Simulation summary

When tricarbonyl(trimethylenemethane)ruthenium adsorbed on a full inhibitor layer of (3-aminopropyl)triethoxysilane (bound by APTES + H* → SiC7H18NO2* + C2H6O; 1.4 per nm²), less one molecule per cell, on amorphous SiO2 with 4.1 OH per nm² (1.45 nm² cell) is calculated with rev-vdW-DF2//r2SCAN+rVV10 (remark: not checked against measurements; one patch of a glass that a learned potential made; the slab has a lower form), the molecular adsorption energy (negative if bound) is -0.71 eV.
When MoF6 adsorbed on a full inhibitor layer of acetic acid (bound by AcOH + NH2* → C2H3O2* + NH3; 4.3 per nm²), less one molecule per cell, on a-Si3N4 with an areal density of 4.3 per nm² for NH2 and 4.3 per nm² for NH (simulation cell cross-section 1.16 nm²) is calculated with optB88-vdW//r2SCAN+rVV10 (remark: not checked against measurements; one patch of a glass that a learned potential made; the slab has a lower form), the molecular adsorption energy (negative if bound) is -0.78 eV.
When bis(ethylcyclopentadienyl)ruthenium adsorbed on a full inhibitor layer of N,N-dimethylaniline (bound by PhNMe2 → C8H10N* + ½ H2; 2.2 per nm²) on bare TiN(100) (1.78 nm² cell) is calculated with r2SCAN+rVV10 (remark: not checked against measurements; its electronic state is in doubt), the molecular adsorption energy (negative if bound) is -0.80 eV.
When Mo(CO)6 adsorbed on a full inhibitor layer of methanethiol (bound by MeSH → CH3S* + ½ H2; 7.8 per nm²) on bare Mo(110) (1.54 nm² cell) is calculated with optB88-vdW//r2SCAN+rVV10 (remark: not checked against measurements), the molecular adsorption energy (negative if bound) is -0.55 eV.
We ran r2SCAN+rVV10 on methoxo(methyl)bis(methylcyclopentadienyl)hafnium adsorbed on a full inhibitor layer of butanethiol (bound by BuSH → C4H9S* + ½ H2; 5.7 per nm²) on bare Ru(0001) (1.57 nm² cell) (remark: not checked against measurements) and found that its molecular adsorption energy (negative if bound) is -0.59 eV.
We ran optB88-vdW//r2SCAN+rVV10 on Mo(C6H6)2 adsorbed on a full inhibitor layer of acetic acid (bound by AcOH + OH* → C2H3O2* + H2O; 5.4 per nm²), less one molecule per cell, on amorphous Al2O3 with 7.2 OH per nm² (1.11 nm² cell) (remark: not checked against measurements; a structure isn't fully relaxed; one patch of a glass that a learned potential made; the reference layer relaxed to a lower form; the slab has a lower form) and found that its molecular adsorption energy (negative if bound) is -1.00 eV.
We ran rev-vdW-DF2//r2SCAN+rVV10 on HfCl4 adsorbed on a full inhibitor layer of tris(dimethylamino)(methyl)silane (bound by SiMe(NMe2)3 → SiC5H15N2* + C2H6N*; 1.3 per nm²), less one molecule per cell, on pristine W(110) (simulation cell cross-section 1.48 nm²) (remark: not checked against measurements) and found that its molecular adsorption energy (negative if bound) is -2.86 eV.
We ran RPBE//r2SCAN+rVV10 on H2O adsorbed on a full inhibitor layer of pyridine (bound by pyridine → C5H4N* + ½ H2; 4.7 per nm²) on pristine Cu(111) (simulation cell cross-section 1.48 nm²) (remark: r2SCAN+rVV10 missed its lab check on layers' densities and losses) and found that its molecular adsorption energy (negative if bound) is 0.12 eV.
When tetrakis(dimethylamido)hafnium adsorbed on a full inhibitor layer of bis(dimethylamino)dimethylsilane (bound by SiMe2(NMe2)2 + H* → SiC4H12N* + C2H7N; 1.7 per nm²) on amorphous HfO2 with 6.7 OH/nm² (simulation cell cross-section 1.19 nm²) is calculated with rev-vdW-DF2//r2SCAN+rVV10 (remark: not checked against measurements; one patch of a glass that a learned potential made), the molecular adsorption energy (negative if bound) is -0.74 eV.
We ran rev-vdW-DF2//r2SCAN+rVV10 on bis(ethylcyclopentadienyl)ruthenium adsorbed on a full inhibitor layer of butylphosphonic acid (bound by BuPO3H2 + OH* → PC4H10O3* + H2O; 4.7 per nm²) on amorphous Ta2O5 with 4.7 OH/nm² (simulation cell cross-section 1.27 nm²) (remark: not checked against measurements; one patch of a glass that a learned potential made; the slab has a lower form) and found that its molecular adsorption energy (negative if bound) is -0.62 eV.